{"formula": "cubic Hf-Ni-Pd compound HfNi₄Pd", "sg": "#216", "xc": "r2SCAN", "L*": 82, "CIE a*": 0.00, "CIELAB b*": 7, "CIE 1976 a,b chroma": 7}